DFT results

r²SCAN gives Mo diffusion along the Σ3(111)[1-10] symmetric tilt GB in fcc Ir (remark: this method missed its lab check) an excess energy of Mo on a substitutional site over the most favorable Mo configuration there of 0.00 eV and an energy of substitutional Mo paired with an Ir-site vacancy, relative to the lowest-energy Mo state there of 1.16 eV.